Simulation summary

Q: What does PBE give for ordered Zn₀.₅Cd₀.₅Se (P3m1, trigonal) (+3.6% biaxial strain in the (0001) plane, other dimensions held)?
A: The mean nearest-neighbor separation is 2.595 Å, the shortest center-to-vertex distance in the Zn coordination polyhedron is 2.514 Å and the longest Zn–X distance (X = first-shell neighbor) is 2.621 Å.